[r²SCAN+rVV10] Br₂IRbZn in P2₁/m: average Bader volume per Rb atom = 30.4 Å^3, average Bader volume per Zn atom = 14.0 Å^3, average Bader volume per I atom = 56.9 Å^3, average Bader volume per Br atom = 38.0 Å^3
[r²SCAN+rVV10] AgCdRbTe₂ in I4̄m2: average Bader volume per Rb atom = 29.5 Å^3, average Bader volume per Ag atom = 22.7 Å^3, average Bader volume per Cd atom = 21.1 Å^3, average Bader volume per Te atom = 42.3 Å^3
[r²SCAN+rVV10] Sr₂Te₄Zr in Pbam: average Bader volume per Sr atom = 20.8 Å^3, average Bader volume per Zr atom = 15.6 Å^3, average Bader volume per Te atom = 46.5 Å^3
[r²SCAN+rVV10] C32H40N2O4 in P1: average Bader volume per C atom = 8.6 Å^3, average Bader volume per H atom = 6.3 Å^3, average Bader volume per O atom = 16.9 Å^3, average Bader volume per N atom = 13.6 Å^3
[r²SCAN+rVV10] SiCl2 in C2/c: average Bader volume per Si atom = 12.5 Å^3, average Bader volume per Cl atom = 35.1 Å^3
[r²SCAN] ZnRhF6 in R-3: average Bader volume per Zn atom = 8.4 Å^3, average Bader volume per Rh atom = 10.4 Å^3, average Bader volume per F atom = 13.2 Å^3
[r²SCAN] Ti4ZnSnC2 in P-6m2: average Bader volume per Ti atom = 10.0 Å^3, average Bader volume per Zn atom = 22.2 Å^3, average Bader volume per Sn atom = 25.3 Å^3, average Bader volume per C atom = 13.5 Å^3
[r²SCAN+rVV10] Bi₂CsNaPt in Cmcm: average Bader volume per Cs atom = 37.8 Å^3, average Bader volume per Na atom = 11.2 Å^3, average Bader volume per Pt atom = 28.6 Å^3, average Bader volume per Bi atom = 43.3 Å^3
[r²SCAN+rVV10] Ag₃HfTe₄ in P4̄3m: average Bader volume per Ag atom = 23.8 Å^3, average Bader volume per Hf atom = 16.1 Å^3, average Bader volume per Te atom = 41.3 Å^3
[r²SCAN] Au₂Ca₃Zn in P4/mmm: average Bader volume per Ca atom = 14.3 Å^3, average Bader volume per Au atom = 34.0 Å^3, average Bader volume per Zn atom = 31.7 Å^3
[r²SCAN] In₄NiPtSr₂ in Amm2: average Bader volume per Sr atom = 19.8 Å^3, average Bader volume per Ni atom = 19.3 Å^3, average Bader volume per Pt atom = 27.8 Å^3, average Bader volume per In atom = 26.5 Å^3
[r²SCAN] Ga₂PdPt₂ZnZr₃ in Amm2: average Bader volume per Zr atom = 13.7 Å^3, average Bader volume per Pd atom = 20.1 Å^3, average Bader volume per Pt atom = 24.4 Å^3, average Bader volume per Zn atom = 15.0 Å^3, average Bader volume per Ga atom = 15.9 Å^3
[r²SCAN+U] MnVF5·2H2O in Imma: average Bader volume per Mn atom = 10.1 Å^3, average Bader volume per V atom = 7.8 Å^3, average Bader volume per O atom = 17.9 Å^3, average Bader volume per H atom = 1.8 Å^3, average Bader volume per F atom = 14.5 Å^3
[r²SCAN+U] F₆Mg₂Mn in P4₂/mnm: average Bader volume per Mg atom = 4.5 Å^3, average Bader volume per Mn atom = 9.9 Å^3, average Bader volume per F atom = 14.2 Å^3
[r²SCAN+rVV10] C₁₅H₁₂O₇ in P1̄: average Bader volume per C atom = 8.5 Å^3, average Bader volume per H atom = 5.5 Å^3, average Bader volume per O atom = 15.9 Å^3
[r²SCAN] CrCuS₄Sn in Imma: average Bader volume per Cu atom = 14.3 Å^3, average Bader volume per Cr atom = 9.8 Å^3, average Bader volume per Sn atom = 14.3 Å^3, average Bader volume per S atom = 23.4 Å^3
[r²SCAN] CuAgAu4 in Cmmm: average Bader volume per Cu atom = 11.9 Å^3, average Bader volume per Ag atom = 14.8 Å^3, average Bader volume per Au atom = 18.4 Å^3
[r²SCAN+rVV10] I₈Sn₃Sr in R3̄m: average Bader volume per Sr atom = 20.1 Å^3, average Bader volume per Sn atom = 25.3 Å^3, average Bader volume per I atom = 50.5 Å^3
[r²SCAN] F₆InNa₂Tl in R3: average Bader volume per Na atom = 8.4 Å^3, average Bader volume per Tl atom = 29.2 Å^3, average Bader volume per In atom = 11.6 Å^3, average Bader volume per F atom = 16.8 Å^3
[r²SCAN+rVV10] Br₆ClNb₃S in P3m1: average Bader volume per Nb atom = 13.7 Å^3, average Bader volume per S atom = 24.5 Å^3, average Bader volume per Br atom = 30.1 Å^3, average Bader volume per Cl atom = 26.4 Å^3
[r²SCAN+rVV10] C₁₀H₉CuN₃O₆PV in P1̄: average Bader volume per H atom = 5.5 Å^3
[r²SCAN] Ag₄Mg₅Rh in P4/mmm: average Bader volume per Mg atom = 6.0 Å^3, average Bader volume per Rh atom = 27.8 Å^3, average Bader volume per Ag atom = 28.8 Å^3
[r²SCAN+U] Rb2KCeF6 in P21/c: average Bader volume per Rb atom = 27.4 Å^3, average Bader volume per K atom = 19.6 Å^3, average Bader volume per Ce atom = 18.3 Å^3, average Bader volume per F atom = 19.1 Å^3
[r²SCAN+rVV10] AlCY in Cmcm: average Bader volume per Y atom = 14.4 Å^3, average Bader volume per Al atom = 14.8 Å^3, average Bader volume per C atom = 19.5 Å^3
[r²SCAN] CNS₂Sc₄ in P2/m: average Bader volume per Sc atom = 9.7 Å^3, average Bader volume per C atom = 17.6 Å^3, average Bader volume per N atom = 15.9 Å^3, average Bader volume per S atom = 22.8 Å^3
[r²SCAN] Np₂Si₄Tc₃ in P2₁/c: average Bader volume per Np atom = 19.4 Å^3, average Bader volume per Tc atom = 17.3 Å^3, average Bader volume per Si atom = 15.2 Å^3
[r²SCAN] Sn₂Ti₃V₃ in R32: average Bader volume per Ti atom = 12.7 Å^3, average Bader volume per V atom = 15.2 Å^3, average Bader volume per Sn atom = 25.8 Å^3
[r²SCAN] Co₂La₆Mg in Immm: average Bader volume per La atom = 31.2 Å^3, average Bader volume per Mg atom = 28.2 Å^3, average Bader volume per Co atom = 24.9 Å^3
[r²SCAN] InPtRhZn in F4̄3m: average Bader volume per Rh atom = 17.1 Å^3, average Bader volume per Pt atom = 19.8 Å^3, average Bader volume per Zn atom = 11.1 Å^3, average Bader volume per In atom = 13.7 Å^3
[r²SCAN] Co3Ni2Pt4 in C2/m: average Bader volume per Co atom = 10.1 Å^3, average Bader volume per Ni atom = 10.2 Å^3, average Bader volume per Pt atom = 16.6 Å^3
[r²SCAN+rVV10] C11H9N3O2 in P21: average Bader volume per C atom = 9.4 Å^3, average Bader volume per H atom = 5.3 Å^3, average Bader volume per O atom = 17.1 Å^3, average Bader volume per N atom = 14.6 Å^3
[r²SCAN] MgTi2Ga2 in P4/mbm: average Bader volume per Mg atom = 6.5 Å^3, average Bader volume per Ti atom = 13.5 Å^3, average Bader volume per Ga atom = 25.3 Å^3